Q: What does DFT (LDA) give for monoclinic Ge7C (space group Cm) (lattice parameters set to Si7C values)?
A: The density of states within about 0.2 eV of the Fermi energy is 0.094 states/eV per atom.

Q: What does DFT-PBEsol give for tetragonal WNi2Al (space group P4/mmm)?
A: The density of states within about 0.2 eV of the Fermi energy is 0.882 states/eV per atom, the mean magnitude of the group velocity on the Fermi surface is 3.559 10⁵ m/s, the shear modulus (VRH average) is 95.32 GPa, the VRH-averaged elastic modulus E is 250.2 GPa, the second-order elastic constant C11 is 343.6 GPa and the second-order elastic constant C12 is 146.9 GPa.

Q: What does PBEsol+SOC give for orthorhombic Mn2SnTe4 (space group Cmmm) (remark: not the ground state)?
A: The density of states within about 0.2 eV of the Fermi energy is 0.396 states/eV per atom, the maximum spin magnetic moment on a single atom is 4.030 μ_B and the largest orbital moment magnitude on any atom is 0.051 μ_B.

Task: estimate the DFT-PBEsol result for C15 NbCo2 (space group Fd-3m) (+2% isotropic strain within the (001) plane).
Answer: density of states within about 0.2 eV of the Fermi energy 1.620 states/eV per atom, energy relative to the unstrained structure 12.25 meV per atom and average in-plane stress (σxx + σyy)/2 (tensile > 0) 7.631 GPa

Task: estimate the rVV10 result for NbMoSe3Te (space group P3m1) (-3% biaxial strain in the (0001) plane).
Answer: density of states within about 0.2 eV of the Fermi energy 0.626 states/eV per atom, energy relative to the unstrained structure 22.60 meV per atom and average in-plane stress (σxx + σyy)/2 (tensile > 0) -5.378 GPa

Q: What does vdW-DF2 give for monoclinic NbF2Cl2 (space group P2/c) (at p = 4.5 GPa)?
A: The density of states within about 0.2 eV of the Fermi energy is 1.123 states/eV per atom.

Q: What does r2SCAN+SOC give for hexagonal Y3PdAl3Si2 (space group P-62m)?
A: The density of states within about 0.2 eV of the Fermi energy is 0.372 states/eV per atom.

Task: estimate the r2SCAN+D3(BJ) result for trigonal MoVS2Se2 (space group P3m1) (at p = 1 GPa).
Answer: density of states within about 0.2 eV of the Fermi energy 0.144 states/eV per atom, spin polarization P close to the Fermi level -64.22 % and maximum spin magnetic moment on a single atom 0.972 μ_B